First-principles data

Task: estimate the DFT-r2SCAN result for diffusion of the Si self-interstitial along the Σ3 (111)[1-10] symmetric tilt grain boundary in fluorite NiSi2 (remark: not checked against measurements; the defect's lowest form includes an antisite, and might come apart).
Answer: defect segregation energy with respect to bulk NiSi2 (negative = bound) -3.97 eV

Q: What does DFT-r2SCAN give for diffusion of the Ni self-interstitial along the coincidence interface of Si-terminated NiSi2(111) with Ta-terminated WC-type TaN(0001) (periodic interface cell with 7:12 surface cells, 10.9° between the lattices, TaN strain -1% × -1%) (remark: this method missed its lab check; an idealized interface)?
A: The defect segregation energy with respect to bulk NiSi2 (negative = bound) is -1.80 eV.

Task: estimate the RPBE result for diffusion of the Ni self-interstitial along the metastable form of the coincidence interface of Si-terminated NiSi2(111) with N-terminated TiN(111) (periodic interface cell with 7:12 surface cells, 10.9° between the lattices, TiN strain -2.8% × -2.8%) (remark: the same calculation in r2SCAN missed its lab check; an idealized interface; the defect's lowest form includes an antisite, and might come apart; the clean interface may be only metastable).
Answer: defect segregation energy with respect to bulk NiSi2 (negative = bound) -1.77 eV